First-principles data

Formula  Symmetry  Case  Method  Result
HfMnLa₂O₆  #123  -  MACE-MPA-0 (machine-learned potential)  cell volume per atom 14 Å3/atom
ordered LiTa₀.₅Nb₀.₅S₃  #146  +2% biaxial strain in the (0001) plane  DFT (PBE)  cell volume per atom 20 Å3/atom
AlSc₄BN₆  #156  -  DFT (r2SCAN)  cell volume per atom 12 Å3/atom
In₄SbN₃  #215  -  SevenNet-l3i5 (machine-learned potential)  enthalpy of formation 0.3 eV atom⁻¹